DFT results

The (010) facet of orthorhombic Pd₃Te₂ (Ibam, orthorhombic) (21.9 Å film) was studied in DFT-PBEsol, where its surface energy σ equals 0.46 J/m^2.

Within OFR2, rhombohedral Cr₃Fe (R-3m, rhombohedral) is found to have a mean density of states in a window of roughly ±0.2 eV centred on EF of 0.976 states/eV per atom, a ⟨vF⟩ of 3.506 10⁵ m/s, a spin polarization near the Fermi level of 34.14 % and a highest spin moment of any atom of 1.782 μB.

orthorhombic AsPS₄Sc₈ (Amm2, orthorhombic) was studied in DFT-r2SCAN, where its calculated bandgap equals 0.00 eV.

Within DFT-r2SCAN, the neutral Vac_Al defect in cubic AlCoMnPt (F-43m, cubic) (32-atom cell) is found to have a mean radial shift ⟨Δr⟩ of the defect's first neighbours (negative if inward) of -0.022 Å and a greatest distance moved by any host atom of 0.034 Å.

Within DFT-r2SCAN, the neutral Se_Zn defect (site 4 of 5) in trigonal Hg₃S₃Se₅Zn₅ (P3m1, trigonal) (48-atom cell) is found to have a calculated largest energy gap near the Fermi level of 0.547 eV and a calculated HOMO-LUMO gap of 0.547 eV.

Within DFT-r2SCAN, Pd substituting for Si (site 1 of 2) in keatite (SiO2) (P43212) (1 in 12) is found to have a total spin magnetic moment of the cell of 2 μB and a highest spin moment of any atom of 0.756 μB.

The (001) facet of orthorhombic Au₅Cu₆Pt (Immm, orthorhombic) (17.7 Å film) was studied in DFT-r2SCAN, where its average nearest-neighbor distance equals 2.653 Å, its extent of the slab's atomic coordinates along the surface normal equals 15.99 Å and its shortest interatomic distance equals 2.596 Å.

The (11-20) facet of trigonal Co₂NiSi₅V (P3m1, trigonal) (7.5 Å film) was studied in DFT-r2SCAN, where its average nearest-neighbor distance equals 2.284 Å, its extent of the slab's atomic coordinates along the surface normal equals 5.809 Å and its shortest interatomic distance equals 2.251 Å.